{"formula": "Hf3Pt4Bi2Sb2", "sg": "I-42m, no. 121", "case": "n-type conduction", "xc": "HSE06 + spin-orbit coupling", "(S²σ/τ)_max at room temperature [×10¹⁰ W/(m K² s)]": 4.6, "(S²σ/τ)_max at T = 600 K [×10¹⁰ W/(m K² s)]": 16, "(S²σ/τ)_max at T = 900 K [×10¹⁰ W/(m K² s)]": 30}
{"formula": "Sc(NH3)Br3", "sg": "P-1, no. 2", "case": "hole carriers", "xc": "r2SCAN + spin-orbit coupling", "thermoelectric power (TEP) at 900 K with doping of 1e+18 per cubic centimetre [uV/K]": 724, "thermoelectric power (TEP) at 900 K with doping of 1e+19 per cubic centimetre [uV/K]": 526, "thermoelectric power (TEP) at 900 K with doping of 1e+20 per cubic centimetre [uV/K]": 329, "thermoelectric power (TEP) at 900 K with doping of 1e+21 per cubic centimetre [uV/K]": 144}
{"formula": "YMnS3", "sg": "Pnma", "case": "at 600 K", "xc": "r²SCAN", "κ_lat (a axis) [W/m-K]": 0.94, "lattice thermal conductivity along the b axis [W/m-K]": 1.1, "κL,c [W/m-K]": 0.98}
{"formula": "ordered Bi2Te2.5S0.5", "sg": "Cm, no. 8", "xc": "r2SCAN + spin-orbit coupling", "remark": "The undoped crystal's own electrons and holes change the coefficient by 10 μV/K or more up to 10¹⁹ per cm³ at 300 K, up to 10²⁰ at 600 K and up to 10²⁰ at 900 K, and the second set's often at heavier doping and lower temperature too. Those values, of which some even have their sign reversed, hang on the gap, and on giving electrons and holes the same relaxation time. r2SCAN usually makes a gap too narrow. HSE06 gives these bands a gap of 0.04 eV", "σ/τ (undoped, 300 K) [×10¹⁸ per Ω m s]": 0.77, "σ/τ (undoped, 600 K) [×10¹⁸ per Ω m s]": 3.2, "σ/τ (undoped, 900 K) [×10¹⁸ per Ω m s]": 6.3}
{"formula": "InBr3", "sg": "C2/m", "case": "holes", "xc": "r2SCAN + spin-orbit coupling", "thermoelectric power (TEP) at 900 K with doping of 1e+18 per cubic centimetre [uV/K]": 825, "thermoelectric power (TEP) at 900 K with doping of 1e+19 per cubic centimetre [uV/K]": 626, "thermoelectric power (TEP) at 900 K with doping of 1e+20 per cubic centimetre [uV/K]": 428, "thermoelectric power (TEP) at 900 K with doping of 1e+21 per cubic centimetre [uV/K]": 230}
{"formula": "KHAs2O6", "sg": "P2_1/c, no. 14", "xc": "r²SCAN", "Fröhlich coupling constant α for electrons": 2.50, "electron polaron binding energy [meV]": 159, "polaronic electron mass [mₑ]": 0.90, "average ħω_LO [meV]": 61}
{"formula": "rock-salt SrS", "sg": "Fm-3m, no. 225", "case": "evaluated at temperature T = 600 K", "xc": "r2SCAN+rVV10", "third- to second-order force ratio F3/F2 in percent at classical thermal displacements": 23, "100 × τ_4ph⁻¹/τ_total⁻¹ for heat-carrying modes": 18, "tunnelling contribution as a percentage of thermal conductivity": 1}
{"formula": "ordered Ba1.5Sr0.5Si", "sg": "Pmc2_1, no. 26", "case": "evaluated at temperature T = 600 K", "xc": "r²SCAN", "frequency at 50% cumulative lattice thermal conductivity [cm⁻¹]": 26, "frequency at 90% cumulative lattice thermal conductivity [cm⁻¹]": 82}